* CoIn2 (#123): WC (remark: doubtful: it includes the strain energy of another functional's geometry) ΔEf -0.03 eV per atom
* Ga4N3P (#6): DFT-r2SCAN ΔEf -0.41 eV per atom
* Tl2CdPbBr6 (#146): DFT-r2SCAN ΔEf -1.12 eV per atom
* AgAu2Al (#8): DFT-r2SCAN ΔEf -0.20 eV per atom
* EuCa3Zn2 (P4mm): DFT-PBEsol ΔEf -0.16 eV per atom
* Hf4CoAl (#97): DFT-PBEsol ΔEf -0.22 eV per atom
* Cr2P2O7 (#12): DFT-PBEsol (remark: not the ground state) ΔEf -1.93 eV per atom
* Zr4Ag (I4/mmm): SG4 ΔEf -0.06 eV per atom
* CaZnPH (R-3m): N12 ΔEf -0.59 eV per atom
* MgPt6Ga (P4/mmm): MS2 ΔEf -0.53 eV per atom
* BaSnN2 (#122): DFT-r2SCAN ΔEf -0.44 eV per atom
* TlInBr2Cl (#1): DFT-PBEsol ΔEf -0.93 eV per atom
* TlAu2Sb (R-3m): LAK (remark: doubtful: it includes the strain energy of another functional's geometry) ΔEf 0.05 eV per atom
* HfPtPdAu (#119): RPA@r2SCAN ΔEf -0.84 eV per atom
* Be2Cd4SeTe5 (P3m1): DFT-PBEsol ΔEf -0.34 eV per atom
* Zr3Mg2 (#166): vdW-DF-C09 ΔEf 0.15 eV per atom
* Pd5Al7 (I4mm): SevenNet-l3i5 (machine-learned potential) ΔEf -0.67 eV per atom
* Tl2PbCl6 (P-3m1): DFT-r2SCAN ΔEf -1.04 eV per atom
* CdBi2HfO6 (#146): SevenNet-0 (machine-learned potential) ΔEf -1.90 eV per atom
* TlPF6 (#148): DFT-HSE06 ΔEf -2.65 eV per atom
* CaF2 (#136): DFT (LDA) ΔEf -4.07 eV per atom [measured: CaF2 (Fm-3m): formation enthalpy = -1225.9 kJ/mol (298 K)]
* Sc4SSeTe4 (#6): DFT (LDA) ΔEf -1.45 eV per atom
* Rb2Sc2F4BrCl3 (#107): r2SCAN+D3(BJ) ΔEf -3.22 eV per atom
* SrPdAg4 (F-43m): DFT-r2SCAN ΔEf -0.18 eV per atom
* B2PN (R3m): PET-OMAD-S (machine-learned potential) ΔEf -0.38 eV per atom
* In4NPAs2 (P-42m): PET-MAD-S 1.6 (machine-learned potential) ΔEf -0.20 eV per atom
* ScZrPSe (#160): DFT-r2SCAN ΔEf -1.66 eV per atom
* Tl3NbO4 (#44): DFT (LDA) ΔEf -1.83 eV per atom
* La3Y2LuSe3S3 (#8): BEEF-vdW ΔEf -1.98 eV per atom
* Rh2CdLi3 (#65): r2SCAN+D3(BJ) ΔEf -0.21 eV per atom
* Ta2CoRu5 (I4/mmm): DFT (LDA) ΔEf -0.17 eV per atom
* InAl3N3P (#156): DFT-r2SCAN ΔEf -0.77 eV per atom